DFT results

We ran GGA-PBEsol on InMn3C (space group #221) and found that its electronic density of states near the Fermi level (within about 0.2 eV) is 0.874 states/eV per atom, its spin polarization near E_F is -35.88 %, its max. atomic spin moment m_s is 1.474 Bohr magnetons, its polarization-averaged intraband plasma energy is 3.302 eV and its direction-averaged resistivity scaling figure of merit (ρ_0λ) is 11.54 10⁻¹⁶ Ω m².